First-principles data

LiNbFeSn (F-43m), under biaxial strain of +1% in the (001) plane | PET-OMat-S (machine-learned potential) | strain energy per atom: 2.285 meV per atom | half-trace of the in-plane stress tensor (compression negative): 2.471 GPa